At the DFT-PBEsol level, Nb4CN3 [P-3m1, trigonal] (+1.5% strain along [0001], no Poisson relaxation) shows a mean NN distance of 2.193 Å, a minimum first-shell distance around N of 2.200 Å and a first-shell N bond distance (max.) of 2.307 Å. At the GFN1-xTB (tight binding) level, Co3RuSi8 [Cmmm, orthorhombic] shows an average volume per atom of 14 Å³/atom. At the DFT-PBE level, GePbCSn [P-4m2] (-1.6% biaxial strain in the (001) plane) shows an average in-plane stress (tensile positive) of -1.231 GPa. According to PET-OMAD-S (machine-learned potential), Ta2C3 [Pnma] has a VRH shear modulus G of 182.1 GPa, an aggregate Young's modulus Y (VRH) of 437.6 GPa, a ν (Hill average) of 0.202, a longitudinal sound velocity vl (polycrystalline) of 6.263 km/s, a polycrystalline transverse sound velocity of 3.829 km/s and a θD from the mean sound velocity of 572.2 K. According to DFT (LDA), a two-dimensional (2D) nanosheet of SnSb2Te4 (biaxial strain ε∥ = +3%) has an electron effective mass of 0.09 mₑ. According to DFT (LDA), NbMoN2 [P-3m1] has a DOS near EF (about ±0.2 eV) of 0.354 states/eV per atom. At the revPBE level, AgIn [P3m1] (-0.8% uniaxial strain along [0001]) shows a Fermi velocity averaged over the Fermi surface of 9.416 10⁵ m/s. At the DFT-PBEsol level, YScInN3 [P3m1] (-0.8% biaxial strain in the (11-20) plane) shows an average volume per atom of 12 Å³/atom.